Computed values

At the PET-OMAD-S (machine-learned potential) level, the (001) surface of gallium (Ga) [Cmce] (t$_{film}$ = 13.4 Å) shows a surface formation energy of 0.67 J/m^2. Experimentally, Ga (Cmce) has a mean surface energy of 0.767 J/m² (283 to 293 K).